{"formula": "Ba2VNbO6", "sg": "P4/mmm", "xc": "GGA-PBEsol", "density of states N(E) averaged over approximately E_F ± 0.2 eV [states/eV per atom]": 0.289, "spin polarization near E_F [%]": 38.93}
{"formula": "Ru5Rh", "sg": "P-6m2", "xc": "r²SCAN", "density of states N(E) averaged over approximately E_F ± 0.2 eV [states/eV per atom]": 0.842}
{"formula": "PtPd2Ni3Si3", "sg": "Amm2", "case": "+3.38% shear, axes [010] and [001]", "xc": "r2SCAN+rVV10", "density of states N(E) averaged over approximately E_F ± 0.2 eV [states/eV per atom]": 0.237}
{"formula": "Si3Ge2Sn", "sg": "P3m1", "case": "ε_biax = +1.2% in the (10-10) plane", "xc": "GGA-PBEsol", "density of states N(E) averaged over approximately E_F ± 0.2 eV [states/eV per atom]": 0.104, "E_strained − E_unstrained [meV per atom]": 2.695, "average in-plane stress (tensile positive) [GPa]": 1.624}
{"formula": "Re3B", "sg": "Cmcm", "case": "ε_biax = -1.5% in the (001) plane", "xc": "LDA", "density of states N(E) averaged over approximately E_F ± 0.2 eV [states/eV per atom]": 0.547, "E_strained − E_unstrained [meV per atom]": 10.57, "average in-plane stress (tensile positive) [GPa]": -9.439}
{"formula": "ZrWC2", "sg": "P-6m2", "xc": "GGA-PBEsol", "density of states N(E) averaged over approximately E_F ± 0.2 eV [states/eV per atom]": 0.644, "average Fermi velocity [10⁵ m/s]": 3.094}
{"formula": "AuIn4", "sg": "C2/m", "xc": "SCAN", "density of states N(E) averaged over approximately E_F ± 0.2 eV [states/eV per atom]": 0.406}
{"formula": "HfWN2", "sg": "P3m1", "xc": "GGA-PBE", "density of states N(E) averaged over approximately E_F ± 0.2 eV [states/eV per atom]": 0.252, "average Fermi velocity [10⁵ m/s]": 2.303}
{"formula": "indium antimonide", "sg": "Pmmn", "case": "-3% strain applied along the [010] axis", "xc": "WC", "density of states N(E) averaged over approximately E_F ± 0.2 eV [states/eV per atom]": 0.411}
{"formula": "TiMo", "sg": "Cmmm", "case": "+1.2% shear strain between [100] and [010]", "xc": "GGA-PBE", "density of states N(E) averaged over approximately E_F ± 0.2 eV [states/eV per atom]": 1.225, "average Fermi velocity [10⁵ m/s]": 4.350, "E_strained − E_unstrained [meV per atom]": 0.328, "tangential stress [GPa]": 0.585}
{"formula": "PtGe3Se3Te", "sg": "P4/mmm", "xc": "GGA-PBE", "density of states N(E) averaged over approximately E_F ± 0.2 eV [states/eV per atom]": 0.297}
{"formula": "La3Mn3Al2C2", "sg": "P-4m2", "case": "at 4 GPa", "xc": "GGA-PBEsol", "density of states N(E) averaged over approximately E_F ± 0.2 eV [states/eV per atom]": 0.774, "spin polarization near E_F [%]": 19.75, "highest spin moment of any atom [Bohr magnetons]": 2.608}
{"formula": "IrRhCu6", "sg": "P-6m2", "case": "P = 4 GPa", "xc": "GGA-PBE", "density of states N(E) averaged over approximately E_F ± 0.2 eV [states/eV per atom]": 0.893}
{"formula": "Cu2CdSnO4", "sg": "P-3m1", "case": "+1.6% biaxial strain in the (11-20) plane", "xc": "r²SCAN", "remark": "doubtful: the average over energy may be far from the value at the Fermi level itself, and can even change the other way", "density of states N(E) averaged over approximately E_F ± 0.2 eV [states/eV per atom]": 0.568}
{"formula": "CsCl-type IrAl", "xc": "WC+SOC", "remark": "doubtful", "density of states N(E) averaged over approximately E_F ± 0.2 eV [states/eV per atom]": 0.221, "average Fermi velocity [10⁵ m/s]": 4.058}
{"formula": "W2CuAl5", "sg": "P4/mmm", "case": "-0.8% strain applied along the [100] axis", "xc": "GGA-PBE", "density of states N(E) averaged over approximately E_F ± 0.2 eV [states/eV per atom]": 0.118, "E_strained − E_unstrained [meV per atom]": 0.447, "applied uniaxial stress (σ > 0 for tension) [GPa]": -1.306}